DFT results

Q: What does DFT-r2SCAN give for triclinic MoLuO4Cl (P-1, no. 2) (under biaxial strain of +2% in the (001) plane)?
A: The E_strained − E_unstrained is 6.527 meV per atom and the average of the two in-plane principal stresses (tension taken as positive) is 2.999 GPa.

Q: What does SevenNet-0+D3(BJ) (machine-learned potential) give for tetragonal CdRb2F2I2 (I4/mmm, no. 139) (-1.5% (001) biaxial strain, out-of-plane dimension fixed)?
A: The E_strained − E_unstrained is 2.658 meV per atom and the average of the two in-plane principal stresses (tension taken as positive) is -1.036 GPa.